Computed values

compound & symmetry & method & result \\
\hline
Zr5Ni2Al & I4/mmm & r²SCAN & shear modulus 44.3 GPa; Young's modulus 118 GPa; Poisson ratio 0.33; density 6.69 g/cm³; hydrostatic bulk modulus 113 GPa; universal anisotropy index 0.13 \\
lammerite-beta (Cu3(AsO4)2) & P21/c & r2SCAN+U & mean Bader charge (Cu) 1.31 e; mean Bader charge (As) 2.85 e; mean Bader charge (O) -1.20 e \\
Pt2Ca3Sb3 & Cmcm, #63 & r²SCAN & states at the Fermi level per eV per atom of its element (Ca 3d) 0.16; states at the Fermi level per eV per atom of its element (Pt 5d) 0.23; states at the Fermi level per eV per atom of its element (Sb 5s) 0.024; states at the Fermi level per eV per atom of its element (Sb 5p) 0.29 \\
VRbBr3 & P63cm, #185 & r2SCAN+U+rVV10 & mean Bader charge (Rb) 0.88 e; mean Bader charge (V) 1.33 e; mean Bader charge (Br) -0.73 e \\